Simulation summary

Formula	Symmetry	Theory	Result
TlAs2O6	P-31m	r²SCAN	formation energy -1.18 eV per atom
VO2	Pmn21	r2SCAN+U	calculated least direct gap 0.94 eV
AlSeI	#31	HSE	calculated least direct gap 2.72 eV
La₂GeBr₂	#164	r2SCAN+rVV10	formation energy -1.74 eV per atom
FeMnKTe₃	#63	r²SCAN	density 4.88 g/cm³; energy above competing phases 51 meV/atom; cohesive energy 3.17 eV/atom; states at Fermi level 0.30 per eV per atom
NbF₄	#139	r²SCAN	largest atomic moment 0.42 μB; magnetisation 0.00 T; lead of parallel spins over the best other order -91 meV per magnetic atom
MoFe₂O₆	#136	r2SCAN+U	shear modulus 96 GPa; Young's modulus 250 GPa
NiHf₆Sb₂	#189	r²SCAN	volume 20.5 Å³ per atom